Calculated properties

| compound | functional | initial-state Sr-O bond length for the ligand that is lost [Å] | total Wiberg-Mayer bond order to the dissociating ligand | relaxed force constant of the bond that breaks [N/m] | Σq_Bader over the atoms of the leaving ligand, reactant state [e] | De to unrelaxed fragments [kJ mol⁻¹] |
|---|---|---|---|---|---|---|
| gas-phase reaction Sr(OH)2 → Sr(OH) + OH | PBE0-D3(BJ) | 2.152 | 0.35 | 200 | -0.83 | 426 |